DFT results

When LaTi2SnC (P4/mmm) is calculated with LDA, the net magnetic moment μ is 0.15 Bohr magnetons per atom. We ran HSE06 on D019 WCo₃ (P6₃/mmc, #194) and found that its net magnetic moment μ is 0.64 Bohr magnetons per atom. When FeCd2Ag (P4/mmm) (+3% biaxial strain in the (001) plane, other dimensions held) is calculated with PBEsol, the net magnetic moment μ is 0.64 Bohr magnetons per atom. We ran HSE06 on orthorhombic Gd₂MnCo₂ (Immm, #71) (remark: doubtful: it relaxed to a cell whose proportions differ from the given one's by over 8%) and found that its net magnetic moment μ is 1.70 Bohr magnetons per atom.